First-principles data

Calculations on Li2MgGeTe4 (space group I-4) (+1% biaxial strain in the (001) plane) with LDA yield an energy relative to the unstrained cell of 0.427 meV/atom and a mean in-plane stress, positive in tension of 0.221 GPa.

With MACE-MPA-0 (machine-learned potential), we obtain for orthorhombic Si$_{7}$C (space group Amm2) (applied [100]–[001] shear of +3.38%) an energy relative to the unstrained cell of 3.756 meV/atom and a shear stress of 1.996 GPa.

Calculations on galena (PbS) (space group Fm$\bar{3}$m) (+3% uniaxial deformation along [110]) with rVV10 yield an energy relative to the unstrained cell of 4.561 meV/atom and a uniaxial stress, positive in tension of 1.791 GPa.

Calculations on tetragonal Hf$_{2}$Ge (space group I4/mcm) (+4.5% uniaxial deformation along [100]) with MS0 yield an energy relative to the unstrained cell of 24.34 meV/atom and a uniaxial stress, positive in tension of 8.928 GPa.

Calculations on monoclinic LaIn$_{2}$BiTe$_{4}$ (space group P2/m) (+3.6% biaxial strain parallel to (001)) with LDA yield an energy relative to the unstrained cell of 11.30 meV/atom and a mean in-plane stress, positive in tension of 1.490 GPa.

With Tersoff (force field), we obtain for GeSi5 (space group I-4m2) (-3% uniaxial strain along [110], other dimensions held) an energy relative to the unstrained cell of 8.412 meV/atom and a uniaxial stress, positive in tension of -4.444 GPa.

With SevenNet-0 (machine-learned potential), we obtain for rhombohedral CdSiF$_{6}$ (space group R$\bar{3}$) (+2% biaxial strain parallel to (10$\bar{1}$0)) an energy relative to the unstrained cell of 2.112 meV/atom and a mean in-plane stress, positive in tension of 1.216 GPa.

Calculations on Ca3N2 (space group P-3m1) (+2.4% biaxial strain in the (10-10) plane) with AM05 yield an energy relative to the unstrained cell of 3.144 meV/atom and a mean in-plane stress, positive in tension of 1.303 GPa.

With r²SCAN+rVV10, we obtain for AlB2-type YSi$_{2}$ (+1.2% uniaxial deformation along [1$\bar{1}$00]) (remark: doubtful) an energy relative to the unstrained cell of -2.997 meV/atom.

Calculations on rhombohedral ordered HgSe$_{0.5}$Te$_{0.5}$ (space group R3m) (+4.5% biaxial strain parallel to (11$\bar{2}$0)) with SG4 yield an energy relative to the unstrained cell of 26.71 meV/atom and a mean in-plane stress, positive in tension of 2.988 GPa.

Calculations on SnGe (space group F-43m) (+4.5% biaxial strain in the (001) plane) with PET-OMat-S (machine-learned potential) yield an energy relative to the unstrained cell of 22.93 meV/atom and a mean in-plane stress, positive in tension of 2.752 GPa.

With r2SCAN, we obtain for monoclinic In$_{2}$ZrF$_{6}$ (space group C2/m) (uniaxial ε_[100] = +2%, ε$_{⊥}$ = 0) an energy relative to the unstrained cell of 0.959 meV/atom and a uniaxial stress, positive in tension of 0.763 GPa.